Simulation summary

* ordered W₀.₅Mo₀.₅O₃ (space group Pmm2), strained +3.38% in shear between [010] and [100]: GGA-PBEsol energy relative to the unstrained cell 3.449 meV/atom, shear stress 2.341 GPa